{"formula": "isolated neutral Sc–Pb atom pair", "case": "lowest electronic state found, interaction energy divided by the bare nuclear Coulomb repulsion", "xc": "scalar-relativistic r2SCAN", "remark": "not checked against measurements; lacks spin-orbit coupling, which matters here", "screening function at r = 1 Å": 0.00772, "screening function at r = 1.1 Å": 0.00570, "screening function at r = 1.2 Å": 0.00423, "screening function at r = 1.3 Å": 0.00312, "screening function at r = 1.4 Å": 0.00229, "screening function at r = 1.5 Å": 0.00166}
{"formula": "rearranged configuration of a-InGaZnO4 with surface OH after HCl adsorption at 6.9 molecules/nm²", "case": "removal of one surface atom as GaCl3(g), 1.16 nm^2 surface supercell", "xc": "RPBE//r2SCAN+rVV10", "remark": "not checked against measurements; a rebuilt layer, which a real surface needn't reach; an upper bound; one patch of a glass that a learned potential made", "energy of removal at the most favourable site found, using surface ligands where any are needed [eV]": 2.44}
{"formula": "hydrogenated amorphous silicon-carbon alloy (a-SiC:H) with 42 at.% H (model composition Si40C44H60)", "case": "one H2O molecule, in the limiting constriction of one cell, whose centre lies 1.4 Å from the nearest atom of the undistorted network, shortest contact 1.45 Å for H···H", "xc": "r2SCAN+rVV10", "remark": "the glass is a bond-switching model", "jump distance [Å]": 3.4, "largest net host-atom displacement for the hop across the barrier [Å]": 1.9, "single-jump Ea from the less stable side (coarser settings) [eV]": 0.11, "barrier height of that single hop above the lower of its two minima, at coarser numerical settings [eV]": 0.82}
{"formula": "wurtzite AlN with Mg on 16.7% of the cation sites and Si on 16.7% of the cation sites", "case": "stress-free, one quasi-random Al32Mg8Si8N48 cell, uniform polarization reversal through the layered hexagonal structure", "xc": "DFT (PBEsol)", "remark": "not checked against measurements", "energy barrier to polarisation reversal, ΔEb [meV per formula unit]": 207.0, "ΔE(reversed − initial), same dopant site occupancy [meV per formula unit]": 0.8, "spontaneous polarization Ps (half the switched charge along c) [μC/cm2]": 133.4}
{"formula": "amorphous Al2O3 with 7.2 OH per nm²", "case": "reaction O-H* + BuCHCH2 → O-(BuCHCH2·H)* (BuCHCH2 = 1-hexene), 1.11 nm² cell, gas at 10 Pa", "xc": "transition-state theory on optB88-vdW//r2SCAN+rVV10", "remark": "r2SCAN+rVV10 missed its lab check on sticking probabilities; one patch of a glass that a learned potential made; the slab has a lower form", "Arrhenius activation energy Ea with the adsorbed state as initial state, T = 250 °C [eV]": 1.37, "log10 k_fwd (k_fwd in s⁻¹, adsorbed reactant) at 250 °C": -2.8, "log10 of the reverse rate constant in s⁻¹ at 250 °C": -1.2, "log10 of forward reaction events per site per second at 250 °C, disregarding the reverse reaction": -7.5}
{"formula": "bare Mo(110) versus amorphous SiO2 with 4.1 OH per nm²", "case": "initial uptake of bis(tert-butylimido)bis(dimethylamido)molybdenum after the inhibitor butylphosphonic acid (100 Pa; a layer with a one-molecule gap in each cell wherever it stays), precursor at 10 Pa", "xc": "transition-state theory on rev-vdW-DF2//r2SCAN+rVV10 (no better than guessing on published processes)", "remark": "this method missed its lab check on sticking probabilities; first steps on ideal surfaces, not a film's selectivity; one patch of a glass that a learned potential made; the slab has a lower form; this approach missed its lab check on selectivity; uptake on Mo(110) may be too low; uptake on SiO2 is rough", "log10(R_Mo(110)/R_SiO2) for uptake at 150 °C": -53.1, "log10(R_Mo(110)/R_SiO2) for uptake at 250 °C": -42.6}
{"formula": "SiO2 on the polar faces of 4H-SiC", "case": "Si atom (bonded to 2 O at 1.65 to 1.66 Å and 1 C at 1.89 Å; 1.5 Å from the defect's centre; 1.1 Å into the amorphous SiO2 from the interface at the C face (000-1) of 4H-SiC) at an O vacancy (charge 0; 1.7 Å into the amorphous SiO2 from the interface at the C face (000-1) of 4H-SiC) in a stack", "xc": "HSE06 ΔSCF", "remark": "atoms' shifts narrowly missed their lab check; one small model of the interface; the frozen core made Si's shifts 12% too large in test molecules", "Si 2p core-level shift relative to the same atom in the defect-free structure [eV]": -0.89}
{"formula": "splitting of a free ZrHCl3 molecule into neutral ZrCl3 and H fragments", "xc": "B2GP-PLYP-D3(BJ)//ωB97X-D3(BJ)", "remark": "not checked against measurements", "bond strength (BDE, 0 K) [eV]": 2.86}
{"formula": "c-silicon", "case": "manganese at a substitutional site (Mn_Si), total magnetization (μB): 3 for q = 0, 4 for q = -1", "xc": "DD-r2SCAN", "remark": "may be a broken-symmetry spin state; such values missed their lab check", "relaxation energy in charge state 0, from the equilibrium geometry of charge state -1 [eV]": 0.10, "Huang–Rhys factor in charge state 0, starting from the geometry of charge state -1": 5.1, "effective harmonic phonon energy of the q = 0 potential energy curve in the 0/-1 configuration coordinate diagram [meV]": 19, "relaxation energy in charge state -1, from the equilibrium geometry of charge state 0 [eV]": 0.10, "Huang–Rhys factor in charge state -1, starting from the geometry of charge state 0": 5.2, "effective harmonic phonon energy of the q = -1 potential energy curve in the 0/-1 configuration coordinate diagram [meV]": 19}
{"formula": "Cu", "sg": "Fm-3m", "case": "In on Cu's site next to a vacancy of Cu, in the lowest form on its migration path", "xc": "RPBE", "remark": "the same calculation in PBEsol missed its lab check", "defect relaxation volume [Å^3]": 5.7}
{"formula": "chlorine interstitial (Cl_i) in a-In-Ga-Zn-O with In:Ga:Zn = 4:2:3", "case": "at a site where it rests at charge -1 as a chloride ion, with Cl bonded to Zn at 2.62 Å, In at 2.67 Å, Zn at 2.76 Å, In at 2.81 Å, In at 2.97 Å, Fermi level at the conduction band minimum, against ½Cl2", "xc": "HSE06 hybrid DFT", "remark": "a learned potential made the glass; not checked against measurements; one site in one model", "defect formation energy, q = -1 [eV]": -1.24}
{"formula": "otherwise bare Si0.25Ge0.75(001)-2×1", "case": "reaction H* + H* → H2(g) (recombinative desorption) at neighbouring atoms of two dimers in one row (Si-H and Si-H), periodic surface cell, 2.51 nm²", "xc": "transition-state theory on RPBE//r2SCAN+rVV10", "remark": "r2SCAN+rVV10 missed its lab check on barriers; one random arrangement of the alloy", "log10 of the rate constant in s⁻¹ at 300 °C": -2.4, "log10 of the rate constant in s⁻¹ at 400 °C": -0.1, "log10 of the rate constant in s⁻¹ at 500 °C": 1.6}